DFT results

Task: estimate the RPBE ΔSCF on r²SCAN+rVV10 geometries result for a surface Ru atom (bonded to H and 9 Ru, and to Si of the adsorbate; 1.2 Å below the adsorbate-free surface's top heavy atom) beside intact adsorbed SiH3(NEt2) on Ru(0001), with a quarter layer of O in hcp hollows (2×2) (coverage 0.99 per nm²) (remark: its lab check passed, but had no case like this; at best metastable, as a reacted form is lower).
Answer: Ru 3d5/2 core-level binding energy relative to EF (calibrated against one experimental peak) 279.63 eV and Ru 3d5/2 binding energy shift relative to the substrate peak -0.37 eV